Simulation summary

Crystal, Space group, System, Method, Remark, Result
Y3AsS2, P-3m1, "(11-20) surface plane, film thickness 3.9 Å", DFT (LDA), doubtful: it includes the strain energy of another functional's geometry, surface energy per unit area 1.34 J m-2
CoMnS3, P21/m, "(100) surface, 22.6 Å film", DFT-PBEsol, -, density of states within about 0.2 eV of the Fermi energy 0.508 states/eV per atom; spin polarization ratio near the Fermi energy -6.42 %; max. atomic spin moment m_s 2.611 μ_B
magnesium titanium nitride MgTiN2, R-3m, "(11-20) surface plane, film thickness 4.5 Å", DFT-r2SCAN, -, surface energy per unit area 3.07 J m-2
lithium niobite (LiNbO2), -, "Sb atom occupying a Li lattice site, 1-in-8 replacement", DFT-HSE06, -, calculated largest spacing between adjacent energy levels near the Fermi level 1.080 eV; calculated E_gap (HOMO-LUMO) 1.080 eV; net μ_spin per cell 2 μ_B; max. atomic spin moment m_s 0.538 μ_B
ZrVO4F, C2/m, -, r2SCAN0, -, calculated largest spacing between adjacent energy levels near the Fermi level 5.324 eV; calculated E_gap (HOMO-LUMO) 5.324 eV
tungsten silicide WSi, P4/nmm, "Ge atom occupying a Si lattice site, 1-in-16 replacement", DFT-r2SCAN, -, substitution energy 0.81 eV
ordered Al0.5In1.5O3, Imm2, -, DFT-r2SCAN, doubtful, hole effective mass m_h* harmonically averaged over directions 3.077 mₑ
indium aluminum arsenide In2AlAs3, Imm2, -, DFT (LDA), doubtful: it includes the strain energy of another functional's geometry, heat of formation -0.29 eV per atom
titanium gold indium carbide Ti4AuInC2, P-6m2, "(11-20) surface plane, film thickness 6.1 Å", DFT-r2SCAN, -, work function φ 3.55 eV
titanium nitride Ti4N, Cmmm, "neutral Ti vacancy (15-fold site), in the titanium-rich limit, using a cell of 30 atoms", r2SCAN+rVV10, -, formation enthalpy 4.25 eV
Hf6CN, P-31c, "Pb substituting for Hf, 1 in 24", PET-OMat-S (machine-learned potential), -, substitution energy 2.13 eV
SrRh2Zn2 intermetallic, I4/mmm, "neutral Rh vacancy (4-fold site), 30 atoms per supercell", DFT-PBEsol, -, density of states within about 0.4 eV of the Fermi energy 0.566 states/eV per atom
Ca2Y2Au3 intermetallic, R-3m, "neutral Ca vacancy, 28 atoms per supercell", DFT-r2SCAN, doubtful: the result may have an error that comes from the set-up or the analysis, mean outward relaxation of the nearest neighbours around the defect -0.038 Å
HfTiInN, P-3m1, "(11-20) surface, 7.9 Å film", DFT-PBEsol, -, work function φ 3.52 eV
IrCo2Al3 intermetallic, P4/mmm, -, DFT-PBEsol, -, density of states within about 0.4 eV of the Fermi energy 0.379 states/eV per atom; spin polarization ratio near the Fermi energy 8.99 %; max. atomic spin moment m_s 0.141 μ_B
La2InGa, Fm-3m, "(110) surface, 8.1 Å film", HSE12, doubtful: it includes the strain energy of another functional's geometry, surface energy per unit area 0.95 J m-2
MgIr2In, Fm-3m, "(110) surface, 6.7 Å film", DFT-PBEsol, -, density of states within about 0.2 eV of the Fermi energy 0.793 states/eV per atom
In6Ga2As5Sb3, Pm, "Te atom occupying an As lattice site (site 3 of 5), 1-in-10 replacement", DFT-r2SCAN, -, lattice parameter a 8.773 Å; unit-cell edge length b 4.420 Å; unit-cell edge length c 12.43 Å; mean dopant-site bond length (CN = 4) 2.926 Å; relative change in volume per atom 2.370 %
La5Pt2Sn intermetallic, Fmmm, "Y atom occupying a La lattice site (3-fold site), 1-in-20 replacement", DFT-PBEsol, -, substitution energy -0.09 eV
W4Rh5Zn intermetallic, P4/mmm, "(101) surface plane, film thickness 8.2 Å", HSEsol, -, density of states within about 0.2 eV of the Fermi energy 0.549 states/eV per atom
Rb2ZnAsH, P21/m, -, r2SCAN+SOC, -, volume per atom 28.5 Å³ per atom
cobalt germanide Co8Ge, I4/mmm, "neutral C interstitial, in the germanium-rich limit, using a cell of 27 atoms", DFT-PBEsol, -, formation enthalpy 0.42 eV
TiAuZn2 intermetallic, -, "(110)-oriented slab, ≈9 Å thick, Zn → Ag substitution at the outermost Zn sites", DFT-HSE06, -, calculated band gap 0.00 eV
lead zinc telluride PbZnTe2, R3m, "2D sheet, 1-layer slab", HSE06+D3, -, cleaving energy 0.19 J m-2
FePdNi6 intermetallic, P-6m2, -, DFT-PBEsol, -, density of states within about 0.4 eV of the Fermi energy 1.216 states/eV per atom; spin polarization ratio near the Fermi energy -62.93 %; max. atomic spin moment m_s 2.907 μ_B
Pd8Cu3, C2/m, "(001) surface, 9.4 Å film", DFT-HSE06, -, density of states within about 0.2 eV of the Fermi energy 0.692 states/eV per atom
rubidium nickel bromide RbNiBr3, P63/mmc, "(10-10) surface plane, film thickness 6.3 Å", WC, not the ground state, ionization energy 4.69 eV
CsCl-type CoSi, -, -, r2SCAN+SOC, -, density of states within about 0.4 eV of the Fermi energy 0.512 states/eV per atom; max. atomic spin moment m_s 0.938 μ_B; magnitude of the largest atomic orbital magnetic moment 0.017 μ_B
Pt2NiCuAl6, P3m1, "neutral Al vacancy (next to 3 Cu and 3 Pt), 30-atom cell, from the pure elements", r2SCAN+SOC, -, formation enthalpy 1.76 eV
Hg8Se3STe4, C2, -, MACE-MPA-0 (machine-learned potential), -, heat of formation -0.19 eV per atom
L12 Ni3Si, -, -, DFT (LDA), -, density of states within about 0.4 eV of the Fermi energy 0.632 states/eV per atom
vanadium molybdenum gallium carbide VMo3Ga2C2, P3m1, -, N12, -, density of states within about 0.4 eV of the Fermi energy 0.631 states/eV per atom